| Formula | Space group | System | Functional | Remark | Result |
|---|---|---|---|---|---|
| PtAl2 | Fm-3m, #225 | C1 (fluorite) structure, hydrostatic pressure held at 4 GPa, pulled along [100] with the remaining stresses relaxed to that hydrostatic state, stress and strain zeroed after pressurization | PBEsol | not checked against measurements; in r2SCAN an instability sets in before the peak | ideal tensile strength (ITS, first local maximum in true stress) 42.3 GPa; engineering tensile strain at peak stress 55 % |
| GaN | - | arsenic-manganese pair (AsN–MnGa), net charge +1, electron spin 3/2, roughly Cs local symmetry | DD-PBE0 on HSE06 geometries | - | N↑ − N↓ summed over all As atoms -0.16 electrons; N↑ − N↓ summed over all Ga atoms 0.08 electrons; N↑ − N↓ summed over all Mn atoms 3.10 electrons; N↑ − N↓ summed over all N atoms -0.02 electrons |